ωB97M-V//ωB97X-D3(BJ) run on reaction RuH(PF3)(g) → Ru(PF3)(g) + H(g) (remark: not checked against measurements) finished: bond dissociation energy at 0 K = 2.81 eV
RPBE//rev-vdW-DF2 run on reaction MoO2(acac)2(g) + 1/2 N2O(g) → Mo(s) + 7/2 CH3CHO(g) + 3 CO(g) + 1/2 N2(g), acac: acetylacetonate (remark: this method missed its lab check, putting depositions too far uphill) finished: electronic reaction energy = 3.98 eV, reaction free energy with each gas at 1 bar (200 °C) = -0.89 eV, reaction free energy with each gas at 1 bar (300 °C) = -1.80 eV, reaction free energy with each gas at 1 bar (400 °C) = -2.70 eV
r2SCAN+rVV10 run on In(NMe2)3 adsorbed on hydroxylated wurtzite ZnO(10-10), with 3.0 terminal OH, 3.0 bridging OH and 3.0 H2O per nm², coverage 0.75 per nm², reacted: InC6H20N3O (with H2O from the surface, on O and Zn) (remark: not checked against measurements; counts from the monomer, though the vapour can be largely dimers; other products may be lower) finished: reactive adsorption energy from the gas (negative if exothermic) = -2.71 eV
transition-state theory on optB88-vdW//r2SCAN+rVV10 run on clean Ru(0001) surface, reaction SiH2(NEt2)2 → SiH(NEt2)2* + H* (SiH2(NEt2)2 = bis(diethylamino)silane) at a full inhibitor layer of (dimethylamino)trimethylsilane (bound by SiMe3(NMe2) → SiC5H14N* + ½ H2; 1.9 per nm²), less one molecule per cell,, surface cell area 1.57 nm², p = 10 Pa (remark: not checked against measurements; assumes that the H is carried off; the inhibitors move aside, over an unknown barrier; with estimated vibrations) finished: log10 of the net rate per site in s⁻¹, ignoring competing reactions (150 °C) = 4.3, log10 of the net rate per site in s⁻¹, ignoring competing reactions (250 °C) = 4.2, log10 of the net rate per site in s⁻¹, ignoring competing reactions (350 °C) = 4.2
r2SCAN run on a-In-Zn-O (cation ratio In:Zn = 1:3), In atom (bonded to 5 O; to 6 O without the defect; 2.68 Å from the defect) at interstitial H (charge +1; as a hydroxyl; nearest metals Zn at 2.4 Å, Zn at 2.5 Å, Zn at 2.6 Å, In at 2.7 Å and Zn at 2.8 Å) (remark: not checked against measurements; a learned potential made the glass; includes a lasting rearrangement of the glass; without the cell's charged background, about 0.2 eV higher per unit of positive charge; with the core hole its sign may differ) finished: initial-state In 1s binding-energy shift (relative to its element's mean in the defect-free film) = 0.09 eV, initial-state In 1s binding-energy shift (relative to the same atom without the defect) = 0.30 eV
DD-PBE0 + transition-state theory with r2SCAN prefactors run on V_O defect in amorphous InGaZnO4 with a low density of 5.53 g/cm³, mean over samples (remark: a learned potential made the glass; not checked against measurements) finished: activation energy of the defect's diffusivity (charge +2, 100 to 400 °C) = 1.42 eV
rev-vdW-DF2 run on α-cristobalite SiO2(101) surface with 4.9 single silanol groups per nm², band of the bend of OH bonded to Si (the 3rd highest in wavenumber of 3 such; 3 modes per cell) at the reacting site after the step O-H* + Hf(OMe)4 → O-Hf(OMe)3* + MeOH, 1.6 nm² surface cell (remark: such values missed their lab check in r2SCAN+rVV10; the product may have lower forms) finished: harmonic wavenumber (intensity-weighted mean) = 888 cm-1
rev-vdW-DF2 run on H-covered Si(110) surface, band of the Si-H stretch of SiH bonded to Ge and two Si (one mode per cell) at the reacting site before the step H* + H* → H2(g) (at two bonded surface atoms (Ge-H and Ge-H)), 1.3 nm² surface cell finished: mean length of the stretching bonds = 1.507 Å
binary-encounter-Bethe (BEB) theory on Hartree-Fock orbitals with an ωB97M-V threshold run on gaseous ZrF3(OH), name: trifluoro(hydroxo)zirconium (remark: not checked against measurements; Hartree-Fock's electronic state may differ from DFT's) finished: total electron-impact ionization cross section at 200 eV = 7.27 Å², total electron-impact ionization cross section at 500 eV = 4.80 Å², total electron-impact ionization cross section at 1000 eV = 3.05 Å²
transition-state theory on ωB97M-V//r2SCAN+rVV10 run on amorphous Al2O3 with 7.2×10¹⁴ OH/cm², reaction O-[C3H9Si]* + HfCl4 → O-HfCl3* + [C3H9Si]Cl at a full inhibitor layer of (dimethylamino)trimethylsilane (bound by SiMe3(NMe2) + H* → SiC3H9* + C2H7N; 2.7 per nm²), less one molecule per cell,, surface cell area 1.11 nm², p = 10 Pa (remark: not checked against measurements; one patch of a glass that a learned potential made; the slab has a lower form; with estimated vibrations) finished: log10 of the rate constant of the reaction from the adsorbed state in s⁻¹ (250 °C) = -3.4
rev-vdW-DF2//r2SCAN+rVV10 run on clean W(110) surface, bis(acetylacetonato)dioxomolybdenum adsorbed on a full inhibitor layer of aniline (bound by aniline → C6H6N* + ½ H2; 2.0 per nm²), surface cell area 1.48 nm² (remark: not checked against measurements) finished: molecular adsorption energy (negative if bound) = -3.97 eV
r2SCAN+rVV10 run on amorphous HfSiO4, one N2 molecule, at one cell's bottleneck, centred 1.55 Å from the nearest atom of the undisturbed glass, closest contact N to O 2.42 Å, at the transition state (remark: a learned potential made the glass; bonds of the glass change; what the saddle joins is unconfirmed; the top is approximate, as no saddle converged) finished: harmonic wavenumber of the guest with the glass held still (highest mode) = 2460 cm-1, harmonic wavenumber of the guest with the glass held still (2nd highest mode) = 340 cm-1, harmonic wavenumber of the guest with the glass held still (3rd highest mode) = 260 cm-1, harmonic wavenumber of the guest with the glass held still (4th highest mode) = 150 cm-1, harmonic wavenumber of the guest with the glass held still (5th highest mode) = 70 cm-1
HSE06 run on ferroelectric orthorhombic hafnium(IV) oxide, hydrogen-fluorine pair (H_i–F_O), ground-state configuration in each charge state (remark: it may have changed its form; not checked against measurements) finished: change in formation energy at -2% biaxial strain in the (001) plane (charge 0) = -33 meV
LAK on r2SCAN geometries run on amorphous In-Ga oxide (In:Ga = 3:1), O atom (bonded to 2 In and 2 Ga; 3.31 Å from the defect) at interstitial H (charge -1; as H on metal; nearest metals In at 1.8 Å, In at 2.0 Å, Ga at 3.3 Å, Ga at 3.4 Å and Ga at 3.5 Å) (remark: such values missed their lab check; a learned potential made the glass; usually not the lowest form at this charge; includes a lasting rearrangement of the glass) finished: quadrupole coupling C_Q of ¹⁷O = 3.30 MHz
r2SCAN + Landauer transport run on silicon at the Σ13 (320) symmetric tilt boundary about the [001] axis in fcc copper, substitutional at Cu site, 4.34 solute atoms/nm² (remark: this method missed its lab check on pure metals' clean boundaries; may not be converged) finished: specific resistance added to the clean boundary's = 0.214 fΩ m², specific resistance = 0.331 fΩ m², mean electron reflection probability = 27.8 %, Landauer conductance per area = 0.8405 ×10¹⁵ S/m²
rev-vdW-DF2 run on Rh(CO)4 adsorbed on Rh(111) precovered with 4.0 CO per nm², 1.01 nm² cell (remark: this method missed its lab check on clean surfaces; a ligand is bound by another atom than usual) finished: formation energy (against Rh(s), CH4(g), H2O(g) and H2(g)) = 4.78 eV, change in adsorption energy from the clean surface (positive if weaker) = 0.15 eV
r2SCAN run on Ga-doped 3C-SiC (F-43m, 7.6×10²⁰ cm⁻³, 1.56% of C sites substituted), periodically repeated neutral dopants, lattice constants fixed at the undoped r2SCAN values, no SOC (remark: not checked against measurements) finished: dopant scattering potential for holes (rms matrix element times cell volume, between states 0.62 Å⁻¹ apart and 0.14 eV from the band edge) = 25 eV Å³
optB88-vdW//rev-vdW-DF2 run on reaction CH* → C* + H* on Ni/Si-terminated NiSi(111) precovered with 7.8 Si per nm², supercell area of 1.16 nm² (remark: the same calculation in rev-vdW-DF2 missed its lab check on clean surfaces' barriers) finished: energy of the transition state less that on the clean surface, both relative to the gas = 0.06 eV
HSE06 + one-dimensional multiphonon theory run on β-trisilicon tetranitride, antisite nitrogen on the silicon sublattice (N_Si), N↑ − N↓ equivalent to 0 μB at q = +1 and 1 μB at q = 0 (remark: the carrier changes its orbital on the way; such values missed their lab check badly, and real capture can be far faster) finished: direct multiphonon capture cross-section at 300 K (hole capture at charge 0) = 1.3e-14 cm², direct multiphonon capture cross-section at 150 K (hole capture at charge 0) = 1.8e-14 cm², direct multiphonon capture cross-section at 450 K (hole capture at charge 0) = 1.1e-14 cm², direct multiphonon capture coefficient at 300 K (hole capture at charge 0) = 1.5e-07 cm³/s, activation energy of the capture cross-section near 300 K (hole capture at charge 0) = -0.01 eV
CCSD(T)//PBE0-D3(BJ) run on gas-phase reaction ScCl3(CO) → ScCl3 + CO (remark: not checked against measurements) finished: bond dissociation enthalpy at 298 K = 69.0 kJ/mol